DFT results

formula & case & functional & remark & O 1s binding energy (referenced to the vacuum level of the adsorbate-free surface, calibrated to one measured line) [eV] & oxygen 1s core-electron binding energy shift (ΔCEBE) from the same level in the substrate [eV] & O 1s core-level shift from the substrate line (final-state part only) [eV] \\
\hline
HfO$_{2}$($\bar{1}$11) (monoclinic, hydroxylated, 2.3 terminal OH nm⁻² + 2.3 bridging OH nm⁻²) & surface O atom (bonded to Hf, and to W of the adsorbate; 0.2 Å above the adsorbate-free surface's top heavy atom) beside reacted WCl6 (split into Cl5W (on Hf and O) and Cl (on Hf)), adsorbed at a surface density of 0.76 × 10¹⁴ per cm² & r2SCAN ΔSCF on r2SCAN+rVV10 geometries & its lab check passed, but had no case like this; other products may be lower; less sure, as electrons probably drifted into a level that the hole pulls down & 536.59 & 1.39 & -0.43 \\